α-cristobalite SiO₂(101) surface with 4.9 single silanol groups per nm², band of the antisymmetric C-H stretch of CH3 bonded to N (mixed with the symmetric C-H stretch of CH3 bonded to C; 2 modes per cell) at the reacting site before the step O-Hf(NEtMe)(OH)2* + H2O → O-Hf(OH)3* + HNEtMe (earlier: Hf(NEtMe)4 binds at O-H and loses NEtMe as HNEtMe, then H2O replaces the grafted group's NEtMe with OH, releasing HNEtMe (twice)), lateral cell size 1.6 nm² | r2SCAN+rVV10 (remark: such values missed their lab check in r2SCAN+rVV10) | lowest harmonic normal-mode frequency within the band: 3013 cm⁻¹ | ν̃_harm of the band's highest-wavenumber component: 3037 cm⁻¹ | ν̃_harm (E ⊥ surface): 3025 cm⁻¹ | band position (harmonic, electric vector parallel to the surface): 3037 cm⁻¹